## V4O2H7F in P1
PET-OMat-S (machine-learned potential) results
shear modulus (Hill average): 29.43 GPa
Young's modulus (Hill average): 76.18 GPa
highest zone-centre vibration of the computed cell: 1719 cm⁻¹
Poisson's ratio (Hill average): 0.294
longitudinal speed of sound in a polycrystal: 5.870 km/s
transverse speed of sound in a polycrystal: 3.169 km/s

## Y2CoIn in Cmcm
PET-OMat-S (machine-learned potential) results
shear modulus (Hill average): 22.16 GPa
Young's modulus (Hill average): 58.90 GPa
highest zone-centre vibration of the computed cell: 200.1 cm⁻¹
Poisson's ratio (Hill average): 0.329
longitudinal speed of sound in a polycrystal: 3.783 km/s
transverse speed of sound in a polycrystal: 1.909 km/s

## ordered Sn0.6Si0.2Ge0.2 in Imm2, no. 44
PET-OMAD-S (machine-learned potential) results
shear modulus (Hill average): 22.52 GPa
Young's modulus (Hill average): 58.70 GPa
highest zone-centre vibration of the computed cell: 386.8 cm⁻¹
energy of mixing from Sn3Si2 and Sn3Ge2 in the Imm2 structure: -0.158 meV/atom
Poisson's ratio (Hill average): 0.304
Vickers hardness (empirical estimate): 3.400 GPa

## CoLiRb2Cl6 in P-3m1, no. 164
PBEsol results
shear modulus (Hill average): 6.88 GPa
Young's modulus (Hill average): 17.63 GPa
elastic constant C11: 31.60 GPa
elastic constant C12: 9.35 GPa
elastic constant C13: 1.58 GPa

## Pb2GeSe4 in Ama2
PET-OMAD-S (machine-learned potential) results
shear modulus (Hill average): 9.94 GPa
Young's modulus (Hill average): 26.75 GPa
highest zone-centre vibration of the computed cell: 266.3 cm⁻¹
Poisson's ratio (Hill average): 0.345
longitudinal speed of sound in a polycrystal: 2.449 km/s
transverse speed of sound in a polycrystal: 1.191 km/s

## Cd4ZnSe2S2Te in C2
SevenNet-0 (machine-learned potential) results
shear modulus (Hill average): 13.82 GPa
Young's modulus (Hill average): 37.70 GPa
highest zone-centre vibration of the computed cell: 250.3 cm⁻¹
energy of mixing from Cd4ZnS4Te and Cd4ZnSe4Te in the Imm2 structure: 1.993 meV/atom
Poisson's ratio (Hill average): 0.364
longitudinal speed of sound in a polycrystal: 3.557 km/s

## ZnPd5 in P-62m, no. 189
PET-MAD-S 1.6 (machine-learned potential) results
shear modulus (Hill average): 36.36 GPa
Young's modulus (Hill average): 101.6 GPa
elastic constant C11: 217.2 GPa
elastic constant C12: 156.4 GPa
elastic constant C13: 119.4 GPa
elastic constant C33: 254.5 GPa

## Ag3Cu4 in I4/mmm
EAM (force field) results
shear modulus (Hill average): 35.23 GPa
Young's modulus (Hill average): 96.78 GPa
elastic constant C11: 194.9 GPa
elastic constant C12: 85.24 GPa
elastic constant C13: 120.2 GPa
elastic constant C33: 127.0 GPa

## Pb3GeTe12 in I4/mmm, no. 139
PET-MAD-S 1.6 (machine-learned potential) results
shear modulus (Hill average): 10.69 GPa
Young's modulus (Hill average): 29.56 GPa
highest zone-centre vibration of the computed cell: 119.3 cm⁻¹
Poisson's ratio (Hill average): 0.383

## TiRb2KCl6 in R-3, no. 148
PET-OMat-S (machine-learned potential) results
shear modulus (Hill average): 3.01 GPa
Young's modulus (Hill average): 8.48 GPa
elastic constant C11: 25.90 GPa
elastic constant C12: 13.66 GPa
elastic constant C13: 9.98 GPa
elastic constant C33: 22.60 GPa

## Al5CuRh4 in P4/mmm, no. 123
SevenNet-0 (machine-learned potential) results
shear modulus (Hill average): 36.12 GPa
Young's modulus (Hill average): 101.4 GPa
elastic constant C11: 215.5 GPa
elastic constant C12: 161.6 GPa
elastic constant C13: 158.5 GPa
elastic constant C33: 186.7 GPa

## AlAu4Mg2Sr in R-3m, no. 166
MACE-MPA-0 (machine-learned potential) results
shear modulus (Hill average): 20.48 GPa
Young's modulus (Hill average): 54.42 GPa
elastic constant C11: 101.7 GPa
elastic constant C12: 48.83 GPa
elastic constant C13: 40.75 GPa
elastic constant C33: 50.70 GPa

## AuMgBa2 in P4/mmm, no. 123
PET-OMat-S (machine-learned potential) results
shear modulus (Hill average): 11.25 GPa
Young's modulus (Hill average): 28.82 GPa
elastic constant C11: 36.65 GPa
elastic constant C12: 16.29 GPa
elastic constant C13: 15.85 GPa
elastic constant C33: 29.01 GPa

## Ti3Si4C7 in R3m, no. 160
PET-OMat-S+D3(BJ) (machine-learned potential) results
shear modulus (Hill average): 68.89 GPa
Young's modulus (Hill average): 184.0 GPa
elastic constant C11: 351.7 GPa
elastic constant C12: 111.9 GPa
elastic constant C13: 89.08 GPa
elastic constant C33: 397.3 GPa

## Bi3Mg4Rb4As in I4mm, no. 107
PET-OMat-S (machine-learned potential) results
shear modulus (Hill average): 11.93 GPa
Young's modulus (Hill average): 29.15 GPa
highest zone-centre vibration of the computed cell: 248.4 cm⁻¹
energy of mixing from RbMgAs and RbMgBi in the P4/nmm structure: 12.33 meV/atom
Poisson's ratio (Hill average): 0.222
longitudinal speed of sound in a polycrystal: 2.739 km/s

## BiSc2S in R-3m, no. 166
MACE-MPA-0 (machine-learned potential) results
shear modulus (Hill average): 36.55 GPa
Young's modulus (Hill average): 94.50 GPa
elastic constant C11: 110.8 GPa
elastic constant C12: 43.02 GPa
elastic constant C13: 65.31 GPa
elastic constant C33: 123.5 GPa

## Sc3HfO6 in P21/m
MACE-MPA-0 (machine-learned potential) results
shear modulus (Hill average): 74.21 GPa
Young's modulus (Hill average): 194.2 GPa
Poisson's ratio (Hill average): 0.308
longitudinal speed of sound in a polycrystal: 6.639 km/s
transverse speed of sound in a polycrystal: 3.493 km/s
elastic Debye temperature: 520.1 K

## Sn7CdO8 in Amm2, no. 38
rVV10 results
shear modulus (Hill average): 14.85 GPa
Young's modulus (Hill average): 39.28 GPa
Poisson's ratio (Hill average): 0.323

## ZnAuCsTe2 in Cmme, no. 67
WC results
shear modulus (Hill average): 5.66 GPa
Young's modulus (Hill average): 15.66 GPa
Poisson's ratio (Hill average): 0.383

## Co2IrTi3 in P-3m1, no. 164
SevenNet-0 (machine-learned potential) results
shear modulus (Hill average): 17.72 GPa
Young's modulus (Hill average): 51.38 GPa
elastic constant C11: 224.7 GPa
elastic constant C12: 154.7 GPa
elastic constant C13: 132.6 GPa
elastic constant C33: 239.3 GPa

## Al2Ti2Hf in P4/mbm, no. 127
MACE-MPA-0 (machine-learned potential) results
shear modulus (Hill average): 79.69 GPa
Young's modulus (Hill average): 201.2 GPa
elastic constant C11: 252.4 GPa
elastic constant C12: 96.60 GPa
elastic constant C13: 100.0 GPa
elastic constant C33: 184.9 GPa

## CoNi2 in C2/c
MEAM (force field) results
shear modulus (Hill average): 90.67 GPa
Young's modulus (Hill average): 236.2 GPa
Poisson's ratio (Hill average): 0.302
longitudinal speed of sound in a polycrystal: 6.006 km/s
transverse speed of sound in a polycrystal: 3.197 km/s
elastic Debye temperature: 478.2 K

## ordered CaAl0.75Ga0.25AsO in Cm, no. 8
MACE-MPA-0+D3(BJ) (machine-learned potential) results
shear modulus (Hill average): 39.48 GPa
Young's modulus (Hill average): 100.8 GPa
highest zone-centre vibration of the computed cell: 720.6 cm⁻¹
energy of mixing from CaAlAsO and CaGaAsO in the P63mc structure: 3.113 meV/atom
Poisson's ratio (Hill average): 0.277
longitudinal speed of sound in a polycrystal: 5.776 km/s

## BeZn2Te3 in P3m1
HSE06 results
shear modulus (Hill average): 28.20 GPa
Young's modulus (Hill average): 71.48 GPa
elastic constant C11: 91.57 GPa
elastic constant C12: 31.75 GPa
elastic constant C13: 27.48 GPa
elastic constant C33: 104.8 GPa